- reaction Ti(CH3CH(CH3)O)4(g) + 9/2 [AlH(CH3)2]2(g) → Al3Ti(s) + 6 AlH2(CH3)(g) + 4 CH3C(CH3)O(g) + 4 CH3CHCH2(g) + 13/2 H2(g): ωB97M(2) with measured sublimation enthalpies and rev-vdW-DF2's formation energy of the solid (remark: the same calculation in ωB97M-V missed its lab check) reaction enthalpy ΔH at T = 298 K 16.37 eV